Calculated properties

With r2SCAN on HSE06 geometries, we obtain for a vacancy of O next to a vacancy of Si in alpha-quartz SiO2 (space group P3221) (charge +1, spin 1/2, about C1 symmetry, nucleus: O with 1 O at 1.32 Å and 1 Si at 1.90 Å, part of the defect and with the most spin) (remark: this charge is never the stable one; in a test radical the isotropic part was over 25% off the all-electron value) an isotropic ¹⁷O hyperfine coupling a of -72.7 MHz and an axial ¹⁷O hyperfine coupling b (A∥ = a + 2b) of -85.8 MHz.
With hybrid DFT (HSE06), we obtain for the point defect V_Al in α-aluminum oxide (charge -2, spin 1/2, about C1 symmetry, nucleus: O with 4 Al at 1.84 to 1.98 Å, 2.62 Å from the atom with the most spin) an isotropic ¹⁷O hyperfine coupling a of -1.50 MHz, an axial ¹⁷O hyperfine coupling b (A∥ = a + 2b) of -3.79 MHz, a quadrupole coupling eQVzz/h of ¹⁷O of 2.19 MHz, a field-gradient asymmetry η of 0.43, a net spin on the atom (in its Voronoi cell) of 0.018 electrons and a net p spin on the atom (in its PAW sphere) of 0.017 electrons.
With DD-PBE0 on HSE06 geometries, we obtain for the F_i–H_i complex in m-zirconium dioxide (charge -1, spin 1/2, about C1 symmetry, nucleus: O with 4 Zr at 2.15 to 2.28 Å, 2.17 Å from the atom with the most spin) (remark: this charge is never the stable one) an isotropic ¹⁷O hyperfine coupling a of 0.81 MHz, an axial ¹⁷O hyperfine coupling b (A∥ = a + 2b) of -6.14 MHz, a quadrupole coupling eQVzz/h of ¹⁷O of 0.34 MHz and a net spin on the atom (in its Voronoi cell) of 0.068 electrons.
Calculations on the point defect Ni_Hf in m-hafnia (charge -2, spin 1, about C1 symmetry, nucleus: O with 2 Hf at 1.99 to 2.01 Å and 1 Ni at 2.05 Å, 2.05 Å from the atom with the most spin) with r2SCAN on HSE06 geometries (remark: in a test radical the isotropic part was over 25% off the all-electron value) yield an isotropic ¹⁷O hyperfine coupling a of -21.9 MHz and an axial ¹⁷O hyperfine coupling b (A∥ = a + 2b) of -6.40 MHz.